First-principles data

HSE06 hybrid DFT run on YSc5N6 (P2/m) finished: theoretical width of the largest electronic gap close to EF = 0.918 eV, theoretical ε(lowest unoccupied) − ε(highest occupied) = 0.918 eV